DFT results

BaSr₂As₂ [P3̄m1, #164] by HSE06 (remark: doubtful: the cell and its end members may not have kept one structure) -> enthalpy of mixing ΔH_mix from the P3̄m1 end members Sr₃As₂ and Ba₃As₂ -31.94 meV/atom